| formula | case | functional | remark | result |
|---|---|---|---|---|
| solid Y(C12H19N2)3 (C12H19N2 has SMILES CC(C)N=C(C#CC1CC1)[N-]C(C)C) | molecular crystal, space group P-1, 2 formula units per primitive cell, hypothetical packing copied from the Ho analogue, an ordered model of a disordered crystal | rev-vdW-DF2 | - | mean Y-N bond length 2.374 Å; shortest intermolecular C-H contact 2.67 Å; shortest intermolecular H-H contact 2.14 Å; shortest intermolecular C-C contact 3.45 Å |
| activated complex through which SiH2I2 and SiF4 exchange ligands in the gas phase to form SiHFI2 and SiHF3 | along the singlet reaction coordinate | ωB97X-D3(BJ) | - | Si-H distance (breaking bond) 1.69 Å; Si-H Mayer bond order (breaking bond) 0.43; Si-F distance (breaking bond) 1.81 Å; Si-F Mayer bond order (breaking bond) 0.61; Si-F distance (forming bond) 1.82 Å; Si-F Mayer bond order (forming bond) 0.61 |
| a Ga vacancy near the interface of SiO2 on the polar faces of Al0.25Ga0.75N | 5.8 Å into the Al0.25Ga0.75N from interface 1, the metal face, (0001), of Al0.25Ga0.75N against SiO2, at a site bonded to 4 N | DFT-HSE06 | one site in one model; not converged with the cell's size; an unsure charge correction; this method missed its lab check | transition level above valence band of amorphous SiO2 (-2/-3) 3.04 eV; transition level below conduction band of amorphous SiO2 (-2/-3) 4.43 eV |
| c-In2O3 | osmium-on-indium substitution (Os_In), charge +2, spin 3/2, on the In site with 6 O at a mean 2.18 Å, about S6 symmetry, nucleus: In with 6 O at 2.11 to 2.24 Å, 3.86 Å from the atom with the most spin, mean of 6 alike | PBEsol on HSE06 geometries | - | quadrupole coupling eQVzz/h of ¹¹⁵In -133 MHz; net spin on the atom (in its Voronoi cell) 0.003 electrons |
| amorphous Ga-Zn oxide (Ga:Zn = 1:5) | O atom (bonded to 1 Ga and 3 Zn; 3.66 Å from the defect) at interstitial H (charge +1; as a hydroxyl; nearest metals Zn at 2.3 Å, Zn at 2.4 Å, Zn at 2.4 Å, Ga at 2.6 Å and Zn at 3.1 Å) | LAK on r²SCAN geometries | such values missed their lab check; a learned potential made the glass; includes a lasting rearrangement of the glass | quadrupole coupling C_Q of ¹⁷O 1.99 MHz |
| SiGe (F-43m) with Mg on 3.12% of the Si sites (7.3×10²⁰ cm⁻³) | ordered alloy, periodic array of neutral dopants, at the undoped r2SCAN lattice, no spin-orbit coupling | HSE06 on r²SCAN geometries | not checked against measurements; its carriers are neither clearly free nor bound; the valence band edge is ill-defined | calculated mean energy of the minority-spin impurity band in the gap (above the valence band edge) 0.34 eV; calculated bottom of the minority-spin impurity band in the gap (above the valence band edge) 0.19 eV; calculated top of the minority-spin impurity band in the gap (above the valence band edge) 0.52 eV; filling of the minority-spin impurity band in the gap 0.0 %; share on Mg of the minority-spin impurity band in the gap 4 %; share on Mg's neighbors of the minority-spin impurity band in the gap 37 % |
| I adsorbed on clean InP(110), coverage 4.1 nm⁻² | reaction HI(g) → I(surface) + 1/2 H2(g), 1.47 nm² slab cell | HSE06//r²SCAN+rVV10 | r2SCAN+rVV10 missed its lab check on metals; a rebuilt layer, which a real surface needn't reach | mean reaction energy (from zero up to this coverage) -1.11 eV |
| an As vacancy near the interface of Al2O3 on cation-terminated In0.5Ga0.5As(001) | 4.9 Å into the In0.5Ga0.5As from interface 1, the upper cation-terminated (001) face of In0.5Ga0.5As against Al2O3, at a site bonded to 2 Ga + 2 In | DFT-HSE06 | one site in one model; includes a wider rearrangement of the stack; not converged with the cell's size; this method missed its lab check | effective correlation energy U (charge +2) -0.60 eV; effective correlation energy U (charge +1) 1.41 eV; effective correlation energy U (charge 0) -0.14 eV; effective correlation energy U (charge -1) 0.47 eV |